Calculated properties

r2SCAN + SOC run on layered perovskite La2Ag2Ti3O10, electrons finished: Seebeck coefficient α for a doping density of 1e+18/cm³ at 600 K = -532 uV/K, Seebeck coefficient α for a doping density of 1e+19/cm³ at 600 K = -334 uV/K, Seebeck coefficient α for a doping density of 1e+20/cm³ at 600 K = -141 uV/K, Seebeck coefficient α for a doping density of 1e+21/cm³ at 600 K = -71 uV/K